Simulation summary

Q: What does DFT-LDA give for a phosphorus substitutional on selenium (next to 3 Sb) in Ge2Sb4Se3Te5 (Cm, #8) (1 in 9) (remark: doubtful: it includes the strain energy of another functional's geometry)?
A: The substitutional energy is 0.7 eV.

Q: What does DFT (PBEsol) give for a zinc substitutional on aluminum in Ba2AlSbO6 (Fm-3m, #225) (1 in 4)?
A: The substitutional energy is 5.3 eV.

Q: What does r2SCAN meta-GGA give for an arsenic substitutional on selenium in Hg2Zn2SeTe3 (R3m, #160) (1 in 4)?
A: The substitutional energy is 1.4 eV.

Task: estimate the DFT-LDA result for a lead substitutional on tin in HfSnTe4 (P3m1, #156) (1 in 4) (remark: doubtful: it includes the strain energy of another functional's geometry).
Answer: substitutional energy 0.6 eV